Within TPSS, hexagonal TiHfP in No. 189 (remark: doubtful: it includes the strain energy of another functional's geometry) is found to have an enthalpy of formation of -1.15 eV per atom. orthorhombic AgCu in No. 51 was studied in DFT-HSE06 (remark: doubtful: it includes the strain energy of another functional's geometry), where its enthalpy of formation equals 0.08 eV per atom.